DFT results

Task: estimate the GGA-PBE result for BaHgTe2 in R-3m, No. 166.
Answer: volume 36.8 Å³ per atom

Task: estimate the PBE+U result for Ba2FeSn2O7 in P-421m, No. 113.
Answer: energy of formation -2.32 eV per atom

Q: What does MACE-MPA-0 (machine-learned potential) give for MgMnSn2H6 in Amm2, No. 38 (remark: without LO-TO splitting)?
A: The top optical phonon is 3088 cm⁻¹.

Task: estimate the PET-OMat-S+D3(BJ) (machine-learned potential) result for Li2ZrSO6 in R3, No. 146.
Answer: shear modulus (Hill average) 102.5 GPa, Young's modulus (Hill average) 251.7 GPa, elastic constant C11 277.1 GPa, elastic constant C12 49.01 GPa, elastic constant C13 118.0 GPa and elastic constant C33 269.1 GPa

Task: estimate the PET-MAD-S 1.6 (machine-learned potential) result for BeZnSeTe in P3m1, No. 156.
Answer: shear modulus (Hill average) 31.04 GPa, Young's modulus (Hill average) 78.55 GPa, elastic constant C11 93.55 GPa, elastic constant C12 36.66 GPa, elastic constant C13 28.68 GPa and elastic constant C33 129.9 GPa

Task: estimate the rev-vdW-DF2 result for Ba2BiTaO6 in Pmm2, No. 25.
Answer: volume 17.7 Å³ per atom

Task: estimate the GGA-PBE result for strontium nitride fluoride in R-3m, No. 166.
Answer: volume 19.5 Å³ per atom

Q: What does GGA-PBE give for BaZrO2 in R3m, No. 160?
A: The volume is 21.0 Å³ per atom.

Q: What does GGA-PBEsol give for chalcopyrite magnesium silicon nitride (-1% [001] uniaxial strain)?
A: The volume is 10.6 Å³ per atom.

Q: What does GGA-PBEsol give for Li8HfO6 in R-3, No. 148 (ε_biax = +1.2% in the (11-20) plane)?
A: The volume is 8.9 Å³ per atom.

Q: What does GGA-PBE give for NbAl in R-3m?
A: The density is 5.729 g/cm³, the mean distance to the nearest neighbour is 2.891 Å, the lattice constant a is 2.924 Å, the lattice constant c is 14.08 Å and the mean distance from the Nb site to its 12 nearest neighbours is 2.907 Å.

Task: estimate the optB88-vdW result for Ta3NbO10 in P4mm, No. 99.
Answer: computed band gap 1.18 eV

Task: estimate the Stillinger-Weber (force field) result for zinc-blende ZnS in F-43m (+0.5% biaxial strain in the (111) plane).
Answer: energy relative to the unstrained cell 0.300 meV/atom and mean in-plane stress, positive in tension 0.476 GPa

Q: What does r²SCAN give for ScInN2 in P4/mmm, No. 123 (+0.5% [001] uniaxial strain)?
A: The volume is 12.1 Å³ per atom.

Q: What does DFT-LDA give for Hf4MoTa5Si6 in P3, No. 143 (remark: doubtful: the average over energy may be far from the value at the Fermi level itself, and can even change the other way)?
A: The density of states within about 0.4 eV of the Fermi level is 0.667 states/eV per atom.

Q: What does GGA-PBE give for KScBr4 in Cmmm, No. 65 (+4.5% shear, axes [001] and [100])?
A: The mean distance to the nearest neighbour is 2.734 Å, the shortest distance from Br to its first shell of neighbours is 2.592 Å and the longest distance from Br to its first shell of neighbours is 2.745 Å.